DFT results

Formula; Symmetry; System; Theory; Result
β-Ga₂O₃; -; fourfold-coordinated (tetrahedral) Ga site; DFT (PBEsol); "on-site IFC of Ga (softest axis) 18.0 eV/Å²; intermediate principal on-site spring constant k_mid of gallium 22.8 eV/Å²; on-site spring constant k_max of gallium in the direction of greatest stiffness 25.0 eV/Å²"
zincblende Ge₀.₅Si₀.₅; -; Ga_Ge center, modeled as ordered, charge state q = -1; r2SCAN meta-GGA; Ga self-force constant (same in all directions) 11.2 eV/Å²
wurtzite BeO; P63mc; Ga on Be's site, charge +1; r2SCAN meta-GGA; "on-site IFC of Ga (softest axis) 27.9 eV/Å²; intermediate principal on-site spring constant k_mid of gallium 31.3 eV/Å²; on-site spring constant k_max of gallium in the direction of greatest stiffness 31.3 eV/Å²"
wurtzite AlN; -; Ga_Al center, zero net charge; DFT (PBEsol); "on-site IFC of Ga (softest axis) 18.0 eV/Å²; intermediate principal on-site spring constant k_mid of gallium 19.3 eV/Å²; on-site spring constant k_max of gallium in the direction of greatest stiffness 19.3 eV/Å²"